DFT results

rev-vdW-DF2//r2SCAN+rVV10 gives CO₂/Si₀.₅Ge₀.₅(100)-p(2×2), bare surface, buckled dimers (molecularly adsorbed at 0.82 per nm²) (remark: the same calculation in r2SCAN+rVV10 missed its lab check; one random arrangement of the alloy) an adsorption energy (negative if bound) of -0.53 eV. HSE06-D3//r2SCAN+rVV10 gives O₃ on F-functionalized α-cristobalite SiO₂(101) (4.9 F per nm²) (molecularly adsorbed at 0.61 per nm²) (remark: not checked against measurements) an adsorption energy (negative if bound) of -0.18 eV. RPA+rSE@PBEsol//r2SCAN+rVV10 gives H₂O adsorbed on amorphous HfO₂ (F: 6.7 nm⁻²) (molecularly adsorbed at 0.84 per nm²) (remark: not checked against measurements; one small patch, and a learned potential made the glass; the surface is metastable, as it has a lower form; a bond of the surface opens) an adsorption energy (negative if bound) of -1.26 eV. rev-vdW-DF2 gives H₂ on CO-precovered Ir(111) (5.8 CO/nm²) (lateral cell area: 1.03 nm²) (remark: this method missed its lab check on clean surfaces) an adsorption energy (negative if bound) of -0.08 eV and a change in adsorption energy from the clean surface (positive if weaker) of -0.04 eV. RPBE//rev-vdW-DF2 gives CH4 adsorbed on Rh(211) (remark: the same calculation in rev-vdW-DF2 missed its lab check) an adsorption energy (negative if bound) of 0.14 eV. vdW-DF2 gives HNEtMe adsorbed on bare Mo(110) (molecularly adsorbed at 0.89 per nm²) (remark: the same calculation in r2SCAN+rVV10 missed its lab check) an adsorption energy (negative if bound) of -0.97 eV. ωB97M-V//r2SCAN+rVV10 gives GaEt3 adsorbed on β-Si3N4(0001) with 6.0 NH2 and 6.0 NH per nm² (molecularly adsorbed at 0.67 per nm²) (remark: not checked against measurements) an adsorption energy (negative if bound) of -1.22 eV. r2SCAN+rVV10 gives GaEt3 adsorbed on TiN(111), with a full layer of O in the places of the next N (coverage 1.08 per nm², intact) (remark: not checked against measurements; an idealized termination) an adsorption energy (negative if bound) of -0.79 eV. HSE06-D3//r2SCAN+rVV10 gives clean p(2×2) Ge(100) with tilted (buckled) surface dimers and adsorbed SiH₂Cl₂ (molecularly adsorbed at 0.78 per nm²) (remark: the same calculation in r2SCAN+rVV10 missed its lab check; at best metastable, as a reacted form is lower in r2SCAN+rVV10) an adsorption energy (negative if bound) of -0.60 eV. r2SCAN+rVV10 gives SiMe4 adsorbed on amorphous Al2O3 with 7.2 OH per nm² (coverage 0.90 per nm², intact) (remark: not checked against measurements; one small patch, and a learned potential made the glass; the surface is metastable, as it has a lower form) an adsorption energy (negative if bound) of -0.56 eV. HSE06-D3//r2SCAN+rVV10 gives SiHMe3 adsorbed on Si(100)-(2×1), with one NH2 and one H on each dimer, and every NH2 on the same side of the row (molecularly adsorbed at 0.85 per nm²) (remark: not checked against measurements) an adsorption energy (negative if bound) of -0.47 eV. rev-vdW-DF2//r2SCAN+rVV10 predicts that atomic O adsorbed on fluorinated monoclinic ZrO2(001), with 7.5 bridging F per nm² (surface coverage 0.93 /nm²) (remark: not checked against measurements) has an adsorption energy (negative if bound) of -2.37 eV and an adsorption energy (against half a free O2 molecule) of 0.71 eV. rev-vdW-DF2//r2SCAN+rVV10 gives SiH₄ adsorbed on H-terminated 4H-SiC(0001̄), with one H on each top C atom (molecularly adsorbed at 1.02 per nm²) (remark: not checked against measurements) an adsorption energy (negative if bound) of -0.17 eV. RPBE-D3//r2SCAN+rVV10 gives CH₄ on hydroxylated β-Ga₂O₃(010) with 5.8 μ1-OH and 5.8 bridging OH per nm² (molecularly adsorbed at 0.73 per nm²) (remark: not checked against measurements) an adsorption energy (negative if bound) of -0.24 eV. optB88-vdW//rev-vdW-DF2 predicts that SiClF₃ adsorbed on the Si-terminated NiSi₂(111) surface (remark: the same calculation in rev-vdW-DF2 missed its lab check) has an adsorption energy (negative if bound) of -0.34 eV and a formation energy (against HF(g), SiH4(g), HCl(g) and H2(g)) of -5.16 eV. RPBE-D3//r2SCAN+rVV10 gives H₂ on fluorinated r-TiO₂(110) with terminal and bridging F densities of 5.2 and 5.2 nm⁻² (molecularly adsorbed at 0.87 per nm²) (remark: not checked against measurements; depends on the slab's thickness; the surface is metastable, as it has a lower form) an adsorption energy (negative if bound) of -0.08 eV. optB88-vdW//rev-vdW-DF2 gives cyclo[C(CH₂CH₃)(SiCl₃)CHCHCHCH](ads) on NiSi(111), Ni/Si-terminated (remark: the same calculation in rev-vdW-DF2 missed its lab check) an adsorption energy (negative if bound) of -1.75 eV and a formation energy (against CH4(g), SiH4(g), HCl(g) and H2(g)) of 2.76 eV. optB88-vdW//rev-vdW-DF2 predicts that Ru(cymene)(chd) adsorbed on Ru(10-11) (chd: 1,3-cyclohexadiene, cymene: p-cymene) (remark: the same calculation in rev-vdW-DF2 missed its lab check) has an adsorption energy (negative if bound) of -1.94 eV and a formation energy (against Ru(s), CH4(g) and H2(g)) of 13.89 eV. RPBE//rev-vdW-DF2 predicts that c-CH₂CH₂CH₂CHCH/W(110) (remark: the same calculation in rev-vdW-DF2 missed its lab check) has an adsorption energy (negative if bound) of -0.69 eV and a formation energy (against CH4(g) and H2(g)) of 4.69 eV. optB88-vdW//rev-vdW-DF2 gives Al(CH3CH(CH2)CH3)2(N(CH3)2) adsorbed on Al-terminated γ-TiAl(110) (remark: the same calculation in rev-vdW-DF2 missed its lab check) an adsorption energy (negative if bound) of -1.96 eV and a formation energy (against Al(s), CH4(g), NH3(g) and H2(g)) of 4.50 eV. RPBE//rev-vdW-DF2 predicts that Si₃H₈ adsorbed on a silicon-terminated TaSi₂(101̄2) slab precovered with 6.5 iodine atoms per nm² (lateral cell area: 1.53 nm²) (remark: the same calculation in rev-vdW-DF2 missed its lab check on clean surfaces; the surface itself rearranges; an adsorbed state may be short-lived; it may split as it lands; the search may have missed a lower arrangement of the layer) has an adsorption energy (negative if bound) of 0.21 eV. ωB97M-V//r2SCAN+rVV10 predicts that AlCl3 adsorbed on fluorinated hexagonal La2O3(0001), with 15.0 F per nm² (coverage 0.83 per nm², intact) (remark: not checked against measurements; one of several forms of this termination; counts from the monomer, though the vapour can be largely dimers; the surface is metastable, as it has a lower form; a bond of the surface opens) has an adsorption energy (negative if bound) of -2.49 eV. HSE06-D3//r2SCAN+rVV10 predicts that WF6 adsorbed on diamond(100)-(2×1), with one H on each dimer atom (coverage 0.99 per nm², intact) (remark: not checked against measurements; the gap nearly closes, so it's sensitive to the cell and method) has an adsorption energy (negative if bound) of -0.28 eV. optB88-vdW predicts that COS adsorbed on bare C54-TiSi2(001) (coverage 0.64 per nm², intact) (remark: not checked against measurements; partly dissociated, with a bond stretched by over 18%; the thin slab distorts; the surface is metastable, as it has a lower form) has an adsorption energy (negative if bound) of -2.39 eV.